side-chain bond scission in cyclo[C(C(C)(CH<sub>2</sub>))CCC(CH<sub>3</sub>)(O)CHCH]* to form cyclo[C(C(C)(CH))CCC(CH<sub>3</sub>)(O)CHCH]* and H* on Ru(10-11) by harmonic transition-state theory on rev-vdW-DF2 (remark: this method missed its lab check on barriers) => log10 of the forward rate constant in s⁻¹ (200 °C) 6.7, log10 of the forward rate constant in s⁻¹ (300 °C) 7.8, log10 of the forward rate constant in s⁻¹ (400 °C) 8.7, log10 of the backward rate constant in s⁻¹ (300 °C, per site at unit coverages) 7.5
Mo(110) surface reaction step Zn(C<sub>2</sub>H<sub>5</sub>)(s) + MoO<sub>2</sub>I<sub>2</sub>(s) → Zn(C<sub>2</sub>H<sub>5</sub>)I(s) + MoO<sub>2</sub>I(s), with (s) denoting an adsorbed surface species by harmonic transition-state theory on rev-vdW-DF2 (remark: this method missed its lab check on barriers; close to its periodic image, so may depend on the cell's size; no saddle, and the path may rise further; a reactant or product has no intact minimum) => log10 of the forward rate constant in s⁻¹ (200 °C, per site at unit coverages) 5.2, log10 of the forward rate constant in s⁻¹ (300 °C, per site at unit coverages) 6.4, log10 of the forward rate constant in s⁻¹ (400 °C, per site at unit coverages) 7.2